compound  space group  theory  remark  maximum zone-center phonon frequency (no LO-TO splitting) [cm^-1]
Zn<sub>3</sub>NCl<sub>2</sub>I  Pm  MACE-MPA-0+D3(BJ) (machine-learned potential)  without LO-TO splitting  541
La3Ga2  I4/mmm  r²SCAN  without LO-TO splitting  126